Simulation summary

Compound  Symmetry  Case  Functional  Remark  Result
TaTe2  R3m  at 6 GPa  HSE12s  -  D(E) averaged from about 0.2 eV below to about 0.2 eV above E<sub>F</sub> 0.669 states/eV per atom; mean carrier speed at the Fermi energy 3.583 10⁵ m/s
ScZrP<sub>2</sub>  R-3m  uniaxial strain ∥ [0001]: +2.4%, transverse dimensions constant  r2SCAN  -  D(E) averaged from about 0.2 eV below to about 0.2 eV above E<sub>F</sub> 0.384 states/eV per atom; mean carrier speed at the Fermi energy 6.274 10⁵ m/s; ΔE vs. the undeformed cell 6.236 meV/atom; uniaxial stress (tension positive) 4.543 GPa
Fe4Pt3Ag2  C2/m  -  HSE06  -  D(E) averaged from about 0.2 eV below to about 0.2 eV above E<sub>F</sub> 0.213 states/eV per atom; spin polarisation near the Fermi level 5.13 %; largest atomic spin magnetic moment 3.408 Bohr magnetons
Ni<sub>3</sub>AgSn<sub>2</sub>Sb  Cm  under biaxial strain of +3% in the (100) plane, other dimensions fixed  HSE06  -  D(E) averaged from about 0.2 eV below to about 0.2 eV above E<sub>F</sub> 0.315 states/eV per atom; ΔE vs. the undeformed cell 22.14 meV/atom; half-trace of the in-plane stress tensor (compression negative) 6.318 GPa
TaSiGe  P3<sub>1</sub>12  under uniaxial strain of -0.8% in the [0001] direction  optB86b-vdW  -  D(E) averaged from about 0.2 eV below to about 0.2 eV above E<sub>F</sub> 0.344 states/eV per atom
Ta<sub>5</sub>VRhSb  Pmm2  -  HSE06  -  D(E) averaged from about 0.2 eV below to about 0.2 eV above E<sub>F</sub> 0.596 states/eV per atom; spin polarisation near the Fermi level 9.53 %; largest atomic spin magnetic moment 1.640 Bohr magnetons
CoSn<sub>4</sub>  P4/nbm  +1% (001) biaxial strain  r2SCAN  doubtful  D(E) averaged from about 0.2 eV below to about 0.2 eV above E<sub>F</sub> 0.488 states/eV per atom; ΔE vs. the undeformed cell 2.587 meV/atom; half-trace of the in-plane stress tensor (compression negative) 1.772 GPa
Zr2NiGeSi  C2/m  +2.4% biaxial strain in the (001) plane, other dimensions held  HISS  -  D(E) averaged from about 0.2 eV below to about 0.2 eV above E<sub>F</sub> 0.397 states/eV per atom
La<sub>2</sub>Zn<sub>5</sub>Al<sub>3</sub>  P-4m2  under 1.5 GPa  PBEsol  doubtful  D(E) averaged from about 0.2 eV below to about 0.2 eV above E<sub>F</sub> 0.387 states/eV per atom
Au2InBS4  I-4  -  PBEsol  -  D(E) averaged from about 0.2 eV below to about 0.2 eV above E<sub>F</sub> 0.051 states/eV per atom
TaNi<sub>2</sub>Al<sub>5</sub>  I4/mmm  -  LDA (VWN)  -  D(E) averaged from about 0.2 eV below to about 0.2 eV above E<sub>F</sub> 0.289 states/eV per atom
TaRu<sub>2</sub>  P6<sub>4</sub>22  under 6 GPa  PBEsol  -  D(E) averaged from about 0.2 eV below to about 0.2 eV above E<sub>F</sub> 1.143 states/eV per atom